Calculated properties

* bare Ir(111), reaction RuCp2 → Ru(C5H5)* + C5H5* (RuCp2 = bis(cyclopentadienyl)ruthenium), 1.02 nm² cell, gas at 10 Pa: transition-state theory on rev-vdW-DF2//r²SCAN+rVV10 (remark: this method missed its lab check on sticking probabilities; crowded by its periodic images; from a constrained structure, not a true saddle; the adsorbed molecule has a nearly broken bond; with estimated vibrations) log10 of the net rate per site in s⁻¹, ignoring competing reactions (150 °C) -4.9, log10 of the net rate per site in s⁻¹, ignoring competing reactions (250 °C) -1.4, log10 of the net rate per site in s⁻¹, ignoring competing reactions (350 °C) 0.9, log10 of the net rate per site in s⁻¹, ignoring competing reactions (450 °C) 2.3
* non-crystalline HfO2 with 6.7 surface OH groups per square nanometer, reaction Hf(NMe2)4 → HfC8H24N4(H)* (in which the surface's O-H bond parts, with what it took from the surface in brackets; Hf(NMe2)4 = tetrakis(dimethylamido)hafnium) at a full inhibitor layer of isopropanol (bound by iPrOH + OH* → C3H7O* + H2O; 5.0 per nm²), less one molecule per cell,, in-plane cell area 1.19 nm², pressure of the gas 10 Pa: transition-state theory on HSE06-D3(BJ)//r²SCAN+rVV10 (remark: not checked against measurements; one patch of a glass that a learned potential made; the product can fall back, so it assumes a further step that takes 1 s; with estimated vibrations) log10 of the net rate per site in s⁻¹, ignoring competing reactions (150 °C) -25.7, log10 of the net rate per site in s⁻¹, ignoring competing reactions (250 °C) -24.8, log10 of the net rate per site in s⁻¹, ignoring competing reactions (350 °C) -24.1
* amorphous MoO3 with 4.1 OH per nm² (a model of molybdenum's native oxide), carrying the product of Ru(cymene)(chd) → Ru(cymene)* + chd, reaction Ru(cymene)* + H2 → Ru(H2)* + cymene, 1.46 nm² cell: rev-vdW-DF2//r²SCAN+rVV10 (remark: not checked against measurements; a lower path may exist; from a constrained structure, not a true saddle; one patch of a glass that a learned potential made; the precursor's own reaction is doubtful) transition-state energy (relative to the separated reactants) 1.00 eV
* hydroxylated rutile SnO2(110) surface, terminal OH density 4.7 nm⁻² and bridging OH density 4.7 nm⁻², MoF6 adsorbed, in-plane cell area 1.29 nm², pressure of the gas 10 Pa: transition-state theory on HSE06-D3(BJ)//r²SCAN+rVV10 (remark: not checked against measurements; includes a surface proton's move; sensitive to the slab's thickness) log10 of the equilibrium fractional coverage by the intact molecule, ignoring reactions (250 °C) -1.5